{"formula": "C2H7ClN4O4Te", "sg": "P-1, No. 2", "xc": "r²SCAN+D3(BJ)", "formation enthalpy [eV atom⁻¹]": -0.21}
{"formula": "LiTiRhSn", "sg": "F-43m, No. 216", "xc": "PET-OMat-S (machine-learned potential)", "formation enthalpy [eV atom⁻¹]": -0.67}
{"formula": "Pt2S3Te", "sg": "P-1", "xc": "rMS-RPBEl", "remark": "doubtful: it includes the strain energy of another functional's geometry", "formation enthalpy [eV atom⁻¹]": -0.25}
{"formula": "SrCoCuGe2", "sg": "I-4m2, No. 119", "xc": "GGA-PBEsol", "formation enthalpy [eV atom⁻¹]": -0.36}